1. 4H-silicon carbide, oxygen–gallium complex (O_i–Ga_Si), lowest-energy configuration for each charge state: DD-r2SCAN (remark: not checked against measurements) min eig(Pij), elastic dipole tensor, q = +1, EF − E_VBM = 0 (positive for expansion) 14.2 eV, middle of the three eigenvalues of the elastic dipole P, charge state q = +1, Fermi level pinned at the VBM, P > 0 for expansion 15.9 eV, elastic dipole tensor, max. principal value (q = +1, EF at VBM, > 0 for expansion) 31.1 eV
2. alpha-aluminum oxide (R-3c), lanthanum–carbon complex (La_Al–C_Al), lowest-energy configuration for each charge state: hybrid DFT (HSE06) (remark: not checked against measurements) min eig(Pij), elastic dipole tensor, q = +1, EF − E_VBM = 0 (positive for expansion) 25.2 eV, middle of the three eigenvalues of the elastic dipole P, charge state q = +1, Fermi level pinned at the VBM, P > 0 for expansion 31.0 eV, elastic dipole tensor, max. principal value (q = +1, EF at VBM, > 0 for expansion) 39.5 eV